harmonic transition-state theory on rev-vdW-DF2 run on RuH2(PF3)4(a) → RuH2(PF3)3(a) + PF3(a) on Ru(0001) precovered with 5.7 × 10¹⁴ CO/cm², periodic surface cell of 1.59 square nanometres (remark: this method missed its lab check on clean surfaces' barriers; further bonds break past the saddle) finished: 300 °C reverse rate constant per site at unit coverages, log10(k/s⁻¹) = -5.0, base-10 logarithm of the reaction probability per incident gas molecule at 300 °C, if not blocked by the layer = 0.0
harmonic transition-state theory on optB88-vdW//rev-vdW-DF2 run on the reaction NH3* + Cl* → NH2* + HCl* on Mo(110) precovered with 8.9 Cl per nm², 1.12 nm² cell (remark: the same calculation in rev-vdW-DF2 missed its lab check on clean surfaces' barriers; the barrier may be too high, as the path starts above the reactants' lowest state; the layer rearranges into a higher form than its reference, and a lower one may exist) finished: 300 °C reverse rate constant per site at unit coverages, log10(k/s⁻¹) = 7.4
harmonic transition-state theory on r2SCAN+rVV10//rev-vdW-DF2 run on dissociation of adsorbed Mo(NH2)I4 into adsorbed Mo(NH2)I3 and I on Mo/N-terminated β-Mo2N(001) (remark: the same calculation in rev-vdW-DF2 missed its lab check on barriers; the program warned about an electronic state; close to its periodic image, so may depend on the cell's size; may include the slab's own magnetism; no saddle, as the path falls straight to the products) finished: 300 °C reverse rate constant per site at unit coverages, log10(k/s⁻¹) = 0.3
harmonic transition-state theory on optB88-vdW//rev-vdW-DF2 run on reaction cyclo[CH2CH2CHCHCH]* → CpH* + H* on Si-terminated tetragonal MoSi2(112) (remark: the same calculation in rev-vdW-DF2 missed its lab check on barriers) finished: 300 °C reverse rate constant per site at unit coverages, log10(k/s⁻¹) = 3.2